DFT results

Task: estimate the ωB97X-D3(BJ) result for the gas-phase adduct of TaClF4 with HCl preceding protonolysis to TaCl2F3 and HF (S = 0).
Answer: Ta-F distance (bond that the reaction breaks) 1.88 Å, Ta-F Mayer bond order (bond that the reaction breaks) 1.00, H-Cl distance (bond that the reaction breaks) 1.29 Å, H-Cl Mayer bond order (bond that the reaction breaks) 0.95, Ta-Cl distance (bond that the reaction forms) 2.82 Å and Ta-Cl Mayer bond order (bond that the reaction forms) 0.27